Formula, Symmetry, Theory, Remark, Result
Sc2InAl3N6, P-3m1, r²SCANh, -, calculated smallest direct gap 3.150 eV
Ti3AuN, P63/mmc, PET-OMat-S (machine-learned potential), without LO-TO splitting, highest zone-center phonon 808 cm-1